DFT results

diffusion of the pair of substitutional Cl and a vacancy on Al sites along the coincidence interface of Al3Sc(111) with Si-terminated 3C-SiC(111) (matched at 4:13 surface cells, rotated by 13.9°, SiC strained by 4.1% and 4.1%) was studied in r²SCAN (remark: this method missed its lab check; an idealized interface), where its segregation energy from the same defect in bulk Al3Sc (negative if bound) equals -2.28 eV.

Within RPBE, diffusion of the pair of substitutional Ru and a vacancy on Al sites along the Σ3 (112)[1-10] symmetric tilt grain boundary in L12 Al3Sc (remark: not checked against measurements) is found to have a segregation energy from the same defect in bulk Al3Sc (negative if bound) of -0.33 eV.